crystal  symmetry  case  theory  ionization potential [eV]
PaOI3  C2/m  (20-1) surface  r2SCAN+rVV10  6.4